{"compound": "orthorhombic yttrium rhodium carbide (YRhC2)", "space_group": "Amm2", "method": "r2SCAN", "light transmittance τ_v of a 10 nm layer [%]": 40}
{"compound": "rhombohedral Mg-Ni-Al compound MgNi4Al3", "space_group": "R-3m", "method": "r2SCAN", "spectral extent of optical hyperbolicity [eV]": 0.00}
{"compound": "Ca8PdPt2", "space_group": "Cm", "method": "r2SCAN", "EFG V_zz (Pt) [×10²¹ V/m²]": -15.8, "EFG asymmetry parameter η at the Pt site": 0.23}
{"compound": "rhombohedral Bi3SbTe6", "space_group": "R-3m", "system": "hole carriers", "method": "r²SCAN with spin–orbit coupling", "remark": "The undoped crystal's own electrons and holes change the coefficient by 10 μV/K or more up to 10¹⁹ per cm³ at 300 K, up to 10²⁰ at 600 K and up to 10²⁰ at 900 K, and the second set's often at heavier doping and lower temperature too. Those values hang on the gap, and on giving electrons and holes the same relaxation time. r2SCAN usually makes a gap too narrow. HSE06 gives these bands a gap of 0.12 eV", "Seebeck coefficient (1e+18 cm⁻³ doping, 900 K) [μV K⁻¹]": 14}
{"compound": "cubic Eu-Pt-In compound EuPt4In", "space_group": "F-43m", "method": "r²SCAN+U", "Curie transition temperature [K]": 39, "T_MF [K]": 42, "Curie–Weiss temperature [K]": 42, "spin-wave bandwidth [meV]": 3.9}
{"compound": "orthorhombic Ag2SiO3", "space_group": "P212121", "method": "r2SCAN", "polaron-renormalized hole effective mass [m₀]": 8.0}
{"compound": "Ba2AuZrTe5", "space_group": "Cmc21", "system": "197Au Mössbauer spectrum", "method": "r²SCAN+rVV10", "quadrupolar splitting for Au [mm/s]": -0.32, "EFG V_zz (Au) [×10²¹ V/m²]": -3.02, "EFG asymmetry parameter η at the Au site": 0.07}
{"compound": "Y2Pt5Cu2Au", "space_group": "P4/mbm", "system": "197Au Mössbauer spectrum", "method": "r2SCAN", "quadrupolar splitting for Au [mm/s]": -1.31, "EFG V_zz (Au) [×10²¹ V/m²]": -12.3, "EFG asymmetry parameter η at the Au site": 0.00}
{"compound": "tetragonal Fe-Rh-Pt compound FeRh12Pt3", "space_group": "P4/mmm", "method": "r²SCAN with spin–orbit coupling", "magnetic anisotropy energy density [MJ/m³]": 0.82, "magnetocrystalline anisotropy (MCA) [meV per magnetic atom]": 1.1}
{"compound": "InxGa1−xN (x = 0.1875)/AlxGa1−xN (x = 0.8125) heterostructure grown on GaN(0001)", "method": "HSE06 with spin–orbit coupling", "remark": "this method failed a lab check: barrier for holes", "barrier height for holes going from the first layer to the second layer [eV]": 0.615}
{"compound": "C18H20N6O10", "space_group": "C2", "method": "r²SCAN+rVV10 shifted to the HSE06 gap", "Abbe number V_d": 5.9}
{"compound": "Co4Ni15Ir", "space_group": "P4/mmm", "method": "r2SCAN", "EFG V_zz (Ir) [×10²¹ V/m²]": -3.88, "EFG asymmetry parameter η at the Ir site": 0.00, "Ir quadrupolar coupling constant C_Q (absolute value) [MHz]": 76.6, "highest zero-field quadrupole resonance frequency of the Ir nuclei [MHz]": 38.3}